{"compound": "amorphous InGaZnO4 of low density (5.24 g/cm³)", "system": "Ga atom (bonded to 4 O; 3.65 Å from the defect) at an O vacancy holding one H (charge -1; as H on metal; the missing O was bonded to 2 Ga and 1 Zn; nearest metals Zn at 1.5 Å, Ga at 1.7 Å, Ga at 2.1 Å, In at 3.3 Å and In at 3.8 Å)", "method": "LAK on r²SCAN geometries", "remark": "such values missed their lab check; a learned potential made the glass; metals trap two of the electrons, and in HSE06 such forms are almost never as stable as charge +1", "⁷¹Ga NMR quadrupolar coupling parameter C_Q [MHz]": 17.6}